compound, space group, functional, result
CaZnAsF, P4/nmm, DFT-r2SCAN, "rms displacement at 298 K (F, c) 0.104 Å; rms displacement at 298 K (F, perpendicular to c) 0.099 Å"
RbSF5, Pnma, DFT-r2SCAN, "rms displacement at 298 K (Rb, a) 0.214 Å; rms displacement at 298 K (Rb, b) 0.193 Å; rms displacement at 298 K (Rb, c) 0.178 Å; rms displacement at 298 K (S, a) 0.170 Å; rms displacement at 298 K (S, b) 0.181 Å; rms displacement at 298 K (S, c) 0.160 Å"
CrB-type GeY, -, DFT-r2SCAN, "rms displacement at 298 K (Y, a) 0.073 Å; rms displacement at 298 K (Y, b) 0.073 Å; rms displacement at 298 K (Y, c) 0.076 Å; rms displacement at 298 K (Ge, a) 0.076 Å; rms displacement at 298 K (Ge, b) 0.086 Å; rms displacement at 298 K (Ge, c) 0.081 Å"
Mg2O8Se3, C2/c, DFT-r2SCAN, "rms displacement at 298 K (O, a) 0.108 Å; rms displacement at 298 K (O, b) 0.109 Å; rms displacement at 298 K (O, c) 0.098 Å"
chalcopyrite BeGeN2, -, DFT-r2SCAN, "rms displacement at 298 K (Be, c) 0.068 Å; rms displacement at 298 K (Be, perpendicular to c) 0.066 Å; rms displacement at 298 K (Ge, c) 0.049 Å; rms displacement at 298 K (Ge, perpendicular to c) 0.050 Å; rms displacement at 298 K (N, c) 0.057 Å; rms displacement at 298 K (N, perpendicular to c) 0.057 Å"
AlFeGd3S7, P63, DFT-r2SCAN, "rms displacement at 298 K (S, c) 0.092 Å; rms displacement at 298 K (S, perpendicular to c) 0.092 Å"
K4MnMo4O15, P-3, r2SCAN+U, "rms displacement at 298 K (O, c) 0.127 Å; rms displacement at 298 K (O, perpendicular to c) 0.126 Å"
weberite-type Gd3NbO7, C2221, DFT-r2SCAN, "rms displacement at 298 K (O, a) 0.106 Å; rms displacement at 298 K (O, b) 0.088 Å; rms displacement at 298 K (O, c) 0.082 Å"
BaAl4Sb2O12, I4/m, DFT-r2SCAN, "rms displacement at 298 K (O, c) 0.061 Å; rms displacement at 298 K (O, perpendicular to c) 0.070 Å"
Ag2GaS4Sc, I-4, DFT-r2SCAN, "rms displacement at 298 K (Ag, c) 0.202 Å; rms displacement at 298 K (Ag, perpendicular to c) 0.187 Å; rms displacement at 298 K (Sc, c) 0.117 Å; rms displacement at 298 K (Sc, perpendicular to c) 0.126 Å; rms displacement at 298 K (Ga, c) 0.122 Å; rms displacement at 298 K (Ga, perpendicular to c) 0.121 Å"
MAX-phase GaNTi2, -, DFT-r2SCAN, "rms displacement at 298 K (Ti, c) 0.056 Å; rms displacement at 298 K (Ti, perpendicular to c) 0.055 Å; rms displacement at 298 K (Ga, c) 0.059 Å; rms displacement at 298 K (Ga, perpendicular to c) 0.093 Å; rms displacement at 298 K (N, c) 0.066 Å; rms displacement at 298 K (N, perpendicular to c) 0.057 Å"
As3Ba2Zn2, C2/m, r2SCAN+rVV10, "rms displacement at 298 K (Ba, a) 0.099 Å; rms displacement at 298 K (Ba, b) 0.095 Å; rms displacement at 298 K (Ba, c) 0.094 Å; rms displacement at 298 K (Zn, a) 0.110 Å; rms displacement at 298 K (Zn, b) 0.107 Å; rms displacement at 298 K (Zn, c) 0.113 Å"
monazite-type BiPO4, P21/c, DFT-r2SCAN, "rms displacement at 298 K (O, a) 0.093 Å; rms displacement at 298 K (O, b) 0.097 Å; rms displacement at 298 K (O, c) 0.096 Å"
H2MnO7P2, C2/c, r2SCAN+U, "rms displacement at 298 K (Mn, a) 0.090 Å; rms displacement at 298 K (Mn, b) 0.085 Å; rms displacement at 298 K (Mn, c) 0.097 Å; rms displacement at 298 K (H, a) 0.162 Å; rms displacement at 298 K (H, b) 0.132 Å; rms displacement at 298 K (H, c) 0.155 Å"
double perovskite AlCa2NbO6, -, DFT-r2SCAN, "rms displacement at 298 K (Nb, a) 0.053 Å; rms displacement at 298 K (Nb, b) 0.053 Å; rms displacement at 298 K (Nb, c) 0.052 Å; rms displacement at 298 K (O, a) 0.074 Å; rms displacement at 298 K (O, b) 0.076 Å; rms displacement at 298 K (O, c) 0.074 Å"
Bi2HfMgO6, R3, DFT-r2SCAN, "rms displacement at 298 K (O, c) 0.093 Å; rms displacement at 298 K (O, perpendicular to c) 0.094 Å"
ZnSeO3·H2O, P21/c, r2SCAN+rVV10, "rms displacement at 298 K (Zn, a) 0.101 Å; rms displacement at 298 K (Zn, b) 0.128 Å; rms displacement at 298 K (Zn, c) 0.094 Å; rms displacement at 298 K (H, a) 0.190 Å; rms displacement at 298 K (H, b) 0.197 Å; rms displacement at 298 K (H, c) 0.171 Å"
MgMn5O8, I-4m2, r2SCAN+U, "rms displacement at 298 K (Mg, c) 0.077 Å; rms displacement at 298 K (Mg, perpendicular to c) 0.074 Å; rms displacement at 298 K (Mn, c) 0.079 Å; rms displacement at 298 K (Mn, perpendicular to c) 0.066 Å; rms displacement at 298 K (O, c) 0.087 Å; rms displacement at 298 K (O, perpendicular to c) 0.073 Å"
O2ScSeY, P21/m, DFT-r2SCAN, "rms displacement at 298 K (Y, a) 0.076 Å; rms displacement at 298 K (Y, b) 0.068 Å; rms displacement at 298 K (Y, c) 0.069 Å; rms displacement at 298 K (Sc, a) 0.086 Å; rms displacement at 298 K (Sc, b) 0.079 Å; rms displacement at 298 K (Sc, c) 0.074 Å"
Ba5O6Sr, C2/m, DFT-r2SCAN, "rms displacement at 298 K (Ba, a) 0.096 Å; rms displacement at 298 K (Ba, b) 0.096 Å; rms displacement at 298 K (Ba, c) 0.096 Å; rms displacement at 298 K (Sr, a) 0.092 Å; rms displacement at 298 K (Sr, b) 0.092 Å; rms displacement at 298 K (Sr, c) 0.092 Å"
Mn2S6Ta, C2/m, r2SCAN+rVV10, "rms displacement at 298 K (Mn, a) 0.109 Å; rms displacement at 298 K (Mn, b) 0.088 Å; rms displacement at 298 K (Mn, c) 0.129 Å; rms displacement at 298 K (Ta, a) 0.117 Å; rms displacement at 298 K (Ta, b) 0.098 Å; rms displacement at 298 K (Ta, c) 0.150 Å"
Ca2O6ScTa, P21/c, DFT-r2SCAN, "rms displacement at 298 K (Ta, a) 0.055 Å; rms displacement at 298 K (Ta, b) 0.053 Å; rms displacement at 298 K (Ta, c) 0.055 Å; rms displacement at 298 K (O, a) 0.079 Å; rms displacement at 298 K (O, b) 0.080 Å; rms displacement at 298 K (O, c) 0.082 Å"
ordered Hg0.2Cd0.8O, C2/m, DFT-r2SCAN, "rms displacement at 298 K (Hg, a) 0.086 Å; rms displacement at 298 K (Hg, b) 0.090 Å; rms displacement at 298 K (Hg, c) 0.085 Å; rms displacement at 298 K (Cd, a) 0.083 Å; rms displacement at 298 K (Cd, b) 0.085 Å; rms displacement at 298 K (Cd, c) 0.083 Å"
KCuF3, P4/mbm, DFT-r2SCAN, "rms displacement at 298 K (K, c) 0.120 Å; rms displacement at 298 K (K, perpendicular to c) 0.125 Å; rms displacement at 298 K (Cu, c) 0.076 Å; rms displacement at 298 K (Cu, perpendicular to c) 0.086 Å; rms displacement at 298 K (F, c) 0.122 Å; rms displacement at 298 K (F, perpendicular to c) 0.129 Å"
HfMnSe5Sr2, Cmc21, r2SCAN+rVV10, "rms displacement at 298 K (Hf, a) 0.096 Å; rms displacement at 298 K (Hf, b) 0.100 Å; rms displacement at 298 K (Hf, c) 0.111 Å; rms displacement at 298 K (Se, a) 0.099 Å; rms displacement at 298 K (Se, b) 0.104 Å; rms displacement at 298 K (Se, c) 0.111 Å"
CaO3Se, P21/c, DFT-r2SCAN, "rms displacement at 298 K (O, a) 0.114 Å; rms displacement at 298 K (O, b) 0.102 Å; rms displacement at 298 K (O, c) 0.108 Å"
ordered Ba0.25Sr0.75S, Cmmm, r2SCAN+rVV10, "rms displacement at 298 K (Ba, a) 0.091 Å; rms displacement at 298 K (Ba, b) 0.091 Å; rms displacement at 298 K (Ba, c) 0.090 Å; rms displacement at 298 K (Sr, a) 0.093 Å; rms displacement at 298 K (Sr, b) 0.094 Å; rms displacement at 298 K (Sr, c) 0.093 Å"
CGeV3, Cmcm, DFT-r2SCAN, "rms displacement at 298 K (C, a) 0.062 Å; rms displacement at 298 K (C, b) 0.066 Å; rms displacement at 298 K (C, c) 0.063 Å"
olivine-type GeNaO4Y, -, DFT-r2SCAN, "rms displacement at 298 K (Na, a) 0.118 Å; rms displacement at 298 K (Na, b) 0.107 Å; rms displacement at 298 K (Na, c) 0.101 Å; rms displacement at 298 K (Y, a) 0.067 Å; rms displacement at 298 K (Y, b) 0.070 Å; rms displacement at 298 K (Y, c) 0.072 Å"
O3PdSr, Cmcm, DFT-r2SCAN, "rms displacement at 298 K (Sr, a) 0.064 Å; rms displacement at 298 K (Sr, b) 0.076 Å; rms displacement at 298 K (Sr, c) 0.072 Å; rms displacement at 298 K (Pd, a) 0.050 Å; rms displacement at 298 K (Pd, b) 0.056 Å; rms displacement at 298 K (Pd, c) 0.053 Å"
α-NbO2, -, DFT-r2SCAN, "rms displacement at 298 K (Nb, c) 0.059 Å; rms displacement at 298 K (Nb, perpendicular to c) 0.059 Å; rms displacement at 298 K (O, c) 0.080 Å; rms displacement at 298 K (O, perpendicular to c) 0.082 Å"
CMnO3, P2/c, r2SCAN+U, "rms displacement at 298 K (O, a) 0.113 Å; rms displacement at 298 K (O, b) 0.100 Å; rms displacement at 298 K (O, c) 0.110 Å"